Computed values

compound, symmetry, method, result
calcite LuBO₃, -, "HSE06, on the structure from r2SCAN", electronic contribution to the relative permittivity at the HSE06 level 3.11
ZnCuSr, "Pnma, orthorhombic", r2SCAN meta-GGA, formation energy from the elements -0.1 eV atom⁻¹